## amorphous mixed oxide of indium, gallium and zinc in the atomic proportions 1:1:4, metal with a share of the trapped electrons at an O vacancy holding one H (charge -1; with two electrons trapped on metals)
LAK ΔSCF on r2SCAN geometries results
remark: not checked against measurements; a learned potential made the glass; most sites may ionize in a larger cell; some sites include a lasting rearrangement of the glass; most sites are probably less stable than at charge +1
1σ scatter in ΔE$_B$(In 3d) over 8 sites where the atom is In: 0.30 eV
1σ scatter in ΔE$_B$(Zn 2p) over 10 sites where the atom is Zn: 0.23 eV

## dissociation of an isolated CF$_2$Cl molecule into CF$_2$ and Cl⁻ upon capture of a free electron
PBE0-D3(BJ)//ωB97X-D3(BJ) results
remark: not checked against measurements
0 K thermochemical threshold energy: -1.13 eV

## cuprite cuprous oxide, substitutional boron impurity at the oxygen site
HSE06 results
highest thermodynamically stable charge state: 1 e
lowest value of q among the stable charge states: -1 e

## α-cristobalite SiO2(101) with 4.9 single silanols per nm², band of the Si-O stretch of OH bonded to Si (mixed with the bend of OH bonded to Si; motion of the slab's own bonds; 3 modes per cell) at the reacting site before the step Hf-O-H* + HfCl4 → Hf-O-HfCl3* + HCl (earlier: HfCl4 binds at O-H and loses Cl as HCl, then H2O replaces the grafted group's Cl with OH, releasing HCl (three times)), 1.6 nm² cell
rev-vdW-DF2 results
remark: such values missed their lab check in r2SCAN+rVV10
harmonic vibrational frequency (intensity-weighted average): 911 1/cm

## β-silicon nitride, nitrogen-on-silicon antisite, net spin 1 μB at charge +2 and 0 μB at charge +1
HSE06 results
remark: a lower electronic state was found; one vibration describes it poorly; from an extrapolated curve; such barriers missed their lab check, and real ones can be far lower
Marcus barrier for hole capture in charge state +1: 0.27 eV

## ZnO (P63mc) with Si on 2.08% of the Zn sites (8.8×10²⁰ cm⁻³), periodic array of neutral dopants, at the undoped r2SCAN lattice, no spin-orbit coupling
TASK on r2SCAN geometries results
remark: the same calculation in HSE06 missed its lab check
calculated E$_g$(doped) − E$_g$(undoped), taken between host-like band edges: -0.123 eV

## monoclinic hafnium oxide (#14), interstitial nitrogen atom, charge 0, spin 1/2, about C1 symmetry, nucleus: O with 3 Hf at 2.04 to 2.11 Å, 3.18 Å from the atom with the most spin
HSE06 results
¹⁷O isotropic hyperfine coupling constant: -2.11 MHz
anisotropic ¹⁷O hyperfine coupling constant b (A∥ = a + 2b): -0.94 MHz
net unpaired spin inside the atomic Voronoi polyhedron: 0.004 electrons
p-orbital spin population in the atom's PAW sphere: 0.003 electrons

## bare Cu(111), reaction MoCl5 → MoCl4* + Cl* (dissociative adsorption), 0.88 nm² cell
r2SCAN+rVV10 results
Bader atomic charge Q(Mo) of the reacting atom in the transition-state structure: 1.49 e
Bader atomic charge Q(Cl) of the reacting atom in the transition-state structure: -0.55 e

## α-Al2O3 (R-3c), W on Al's site
HSE06 results
remark: this charge state isn't settled
shortest W–O separation, defect charge 0: 2.04 Å
distance of the W atom from the lattice site, charge 0: 0.01 Å
shortest W–O separation, defect charge -1: 2.10 Å
distance of the W atom from the lattice site, charge -1: 0.16 Å
shortest W–O separation, defect charge -2: 2.09 Å
distance of the W atom from the lattice site, charge -2: 0.11 Å

## amorphous mixed oxide of indium, gallium and zinc in the atomic proportions 2:3:1, O atom (bonded to 3 Ga; 3.57 Å from the defect) at an O vacancy (charge +2; the missing O was bonded to 1 In, 2 Ga and 1 Zn; nearest metals Ga at 1.9 Å, Ga at 2.2 Å, Zn at 2.3 Å, In at 2.7 Å and Ga at 3.0 Å)
r²SCAN results
remark: not checked against measurements; a learned potential made the glass; without the cell's charged background, about 0.2 eV higher per unit of positive charge; with the core hole its sign may differ
initial-state oxygen 1s core-electron binding energy minus its mean value in the film without defects: 1.24 eV
ΔE$_B$(O 1s, initial state) with respect to the same site in the defect-free cell: 1.02 eV

## stepped (000$\bar{1}$) surface of 4H-SiC (bilayer step height), all other surface sites capped by H, reaction CH3* + H* → CH2* + H2(g) (elimination from an adsorbed fragment; the group's H leaves with the other site's H, and its C atom bonds to that site) at an atom of a step's edge and the lower terrace's nearest (Si-CH3 and C-H), 2.62 nm² cell
transition-state theory on ωB97M-V//r2SCAN+rVV10 results
remark: not checked against measurements
log10 of the rate constant in s⁻¹ at 1100 °C: -2.2
log10 of the rate constant in s⁻¹ at 1350 °C: 0.5
log10 of the rate constant in s⁻¹ at 1600 °C: 2.5

## F on O's site in amorphous In-Ga-Zn oxide (In:Ga:Zn = 5:1:6), at an O site originally bonded to Ga at 1.87 Å, Zn at 2.02 Å, Zn at 2.10 Å, Zn at 2.14 Å, Fermi level at the conduction band minimum, against ½F2 and ½O2
DD-PBE0 results
remark: a learned potential made the glass; not checked against measurements; one site in one model; may include the glass's own relaxation
ΔE$_f$ (charge +1): -1.10 eV
ΔE$_f$ (charge -1): -0.23 eV

## *CCHC(C)CHO → *CCHC(C)CO + *H over Ru(10$\bar{1}$1)
rev-vdW-DF2 results
remark: this method missed its lab check
reaction barrier measured from the adsorbed reactant: 0.78 eV

## CoSi2 (Fm-3m), fluorite-type structure, under a constant hydrostatic pressure of 8 GPa, in tension along [100], other stresses relaxed, stress and strain counted from the hydrostatic state
PBEsol results
remark: past the first instability in r2SCAN
true stress at 60% tensile strain: 49.5 GPa
true stress at 62.5% tensile strain: 49.5 GPa
true stress at 65% tensile strain: 49.3 GPa
true stress at 67.5% tensile strain: 49.1 GPa
true stress at 70% tensile strain: 48.8 GPa

## Al(C$_2$H$_5$)$_3$F* + TiF$_3$* -> Al(C$_2$H$_5$)$_2$F* + Ti(C$_2$H$_5$)F$_3$* on γ-TiAl(110) with Al termination
harmonic transition-state theory on rev-vdW-DF2 results
remark: this method missed its lab check on barriers
log10 of the reverse rate coefficient in s⁻¹ per surface site at 300 °C, for unit coverages of the reacting species: 0.1

## H substituting for O in a stack of amorphous SiO$_2$ sandwiched between TiN(001) electrodes, with 1.7 nm⁻² of excess O, 2.0 Å from the electrode's outer plane at interface 1, at a site bonded to 2 Si + 1 Ti, 8.6×10¹³ per cm²
PBEsol results
remark: one site in one model; not checked against measurements
defect formation energy, E$_F$ set by the metal electrode, μ from the total energies of the H$_2$ and O$_2$ molecules: 4.96 eV

## slab model of the monoclinic ZrO$_2$ ($\bar{1}$11) surface (P21/c, free-standing, 5 cation layers), with 2 H2O taken up on each face per 44 Å² cell
one-shot HSE06 on r2SCAN+rVV10 orbitals and geometries results
remark: not checked against measurements; sensitive to the arrangement of H
change in ionization potential relative to the bare film (from the bulk VBM, averaged over both surfaces): -0.54 eV

## hydrogen-passivated Si(100)-2×1 surface with one hydrogen atom on each dimer atom, etch step (*Si)2(*SiH)SiF + HF(g) + H2O(g) → (*Si)(*SiH)SiF2 + *SiH + H2O(g) (HF breaking the Si-Si back bond, with H2O as the proton's relay; biaxially strained by -2%), 1.14 nm² cell
r2SCAN+rVV10 results
E$_{coads}$(with ZPE) − E$_{coads}$(without ZPE) for both molecules before reaction: 0.17 eV
zero-point energy correction to the reaction energy from separated reactants to separated products: 0.02 eV

## organosilicate glass (SiCOH) with CH3/Si = 2/3 (Si$_{27}$C$_{18}$O$_{45}$H$_{54}$ model), one NO molecule, at one cell's bottleneck, centred 1.68 Å from the nearest atom of the undisturbed glass, closest contact N to H 2.51 Å
r2SCAN+rVV10 results
remark: the glass is a bond-switching model; the search can miss sites where the gas takes an electron or reacts; one of the path's saddles is unconfirmed, so the barrier may be too low; the top is approximate, as no saddle converged
hop length: 3.9 Å
Δr$_{max}$ of the glass atoms (initial to final state of the jump): 1.9 Å
diffusion barrier of that individual hop from its less stable site, with coarser settings: 0.06 eV
single-hop migration barrier from the deeper site (coarser settings): 0.22 eV

## clean C54-TiSi$_2$(001), S atom (in SH; bonded to H, and to Si and Ti of the surface) of reacted H2S (split into SH (on Si and Ti) and H (on Si and Ti)), coverage 0.64 per nm²
r2SCAN ΔSCF on r2SCAN+rVV10 geometries results
remark: not checked against measurements; the thin slab distorts; the surface is metastable, as it has a lower form; other products may be lower
ΔBE(S 2p3/2) vs. S bonded to 2 H in gas-phase H$_2$S, after adding the work function Φ of the adsorbate-free surface: -3.91 eV
sulfur 2p3/2 chemical shift (initial-state part, relative to sulfur bonded to 2 H in H$_2$S vapour, after adding the work function of the surface without adsorbates): 0.04 eV
core-hole relaxation component of the sulfur 2p3/2 binding energy shift relative to S bonded to 2 H in an isolated H$_2$S molecule, vacuum-aligned by adding the work function of the adsorbate-free slab: -3.95 eV

## hydrogenated a-SiC containing 42 atom % H (Si$_{40}$C$_{44}$H$_{60}$ supercell), reaction Si-C + H2O → Si-OH + H-C of one molecule with one Si-C bond, at one 1.9 Å bond picked as typical, with the attacked Si bonded to 4 C, and the leaving C to 2 H and 2 Si at angles of 106°, 108° and 109° to the bond
rev-vdW-DF2 on r2SCAN+rVV10 geometries results
remark: not checked against measurements; the glass is a bond-switching model
reactant complex energy with respect to the isolated molecule and the empty glass: -0.16 eV

## amorphous InGaZnO4 (cooled at 3 K/ps), Ga atom (bonded to 4 O; 3.99 Å from the defect) at an O vacancy (charge 0; the missing O was bonded to 1 Ga and 2 Zn; nearest metals Zn at 1.5 Å, Ga at 1.7 Å, Zn at 1.9 Å, Zn at 3.2 Å and Zn at 3.5 Å)
HSE06 on r2SCAN geometries results
remark: such values missed their lab check; a learned potential made the glass; the sign means little, as η is near 1
C_Q(⁷¹Ga): 17.9 MHz

## amorphous gallium zinc oxide with an atomic Ga:Zn ratio of 1:5, metal with the most spin at an O vacancy holding one H (charge 0; with one electron trapped on metals)
r²SCAN results
remark: not checked against measurements; a learned potential made the glass; this method's Ga and In couplings were 30 to 70% too small in two measured radicals; the isotropic part lacks core polarization; such forms are almost never the stable ones; some sites may ionize in a larger cell; some sites aren't minima in HSE06
isotropic ⁶⁹Ga hyperfine coupling (mean over 6 sites where that is Ga): 1560 MHz
isotropic ⁶⁹Ga hyperfine coupling (lowest of 6 sites where that is Ga): 1032 MHz
isotropic ⁶⁹Ga hyperfine coupling (highest of 6 sites where that is Ga): 2161 MHz
scatter (1σ) of the isotropic ⁶⁹Ga hyperfine coupling (over 6 sites where that is Ga): 406 MHz

## pristine W(110), reaction HfCp2Me2 → Hf(C5H5)2Me* + Me* (HfCp2Me2 = bis(cyclopentadienyl)dimethylhafnium) at a full inhibitor layer of butylphosphonic acid (bound by BuPO3H2 → PC4H10O3* + ½ H2; 5.4 per nm²), less one molecule per cell,, 1.48 nm² cell
r2SCAN+rVV10 results
remark: not checked against measurements; from a constrained structure, not a true saddle; its electronic state is in doubt; the inhibitors move aside, over an unknown barrier; the reference layer relaxed to a lower form
transition-state energy relative to the adsorbed state: 6.05 eV